Computed values

formula, space group, method, remark, magnetic moment per atom [Bohr magnetons per atom]
iron cobalt boride Fe2CoB2, Cmmm, r²SCAN, -, 1.32
intermetallic Ba2Rh2Pb, C2/c, r²SCAN, -, 0.00
intermetallic Li4EuIn, F-43m, r²SCAN, -, 0.00
Y2MoO6, P212121, r²SCAN+U, -, 0.00
bismuth cadmium oxide Bi4CdO8, P-1, r²SCAN, -, 0.00
bismuth indium sulfide BiInS2, R-3m, HSE06, -, 0.00
Lu16Cu15MnO48, P1, r²SCAN+U, the magnetic order is undecided, 0.05
Mg8CrIr7F48, R-3, HSE06, the magnetic order is undecided, 0.08
lanthanum tungsten oxide La2W2O9, P-1, HSE06, -, 0.00
strontium copper vanadium oxide Sr7Cu16VO24, P1, r²SCAN+U, the magnetic order is undecided, 0.06
LiNiNbO4, P4122, HSE06, -, 0.00
praseodymium molybdenum oxide Pr2Mo3O12, C2/c, r²SCAN, 4f moments left out, 0.00
Ag16Cd8RhSi7O32, P1, r²SCAN, the magnetic order is undecided, 0.02
platinum tin oxide PtSnO4, Cmmm, HSE06, -, 0.00
intermetallic Ti2NiAl3, P4/mmm, r²SCAN, -, 0.00
HgGaSbTe, Pmn21, r²SCAN+rVV10, -, 0.00